According to MS1, MgIn2GeN4 (space group #121) (-0.5% (100) biaxial strain) has a calculated electronic band gap of 1.02 eV. According to PBEsol, Rb3La3S3Te2Se (space group #8) has an atomic volume of 33.3 Å3/atom. According to rev-vdW-DF2, Li2Ga2SeSTe2 (space group #1) has an atomic volume of 25.9 Å3/atom. At the HSE06 level, Cd2Zn2S3Te (space group Amm2) (at 4 GPa) shows a calculated electronic band gap of 1.19 eV.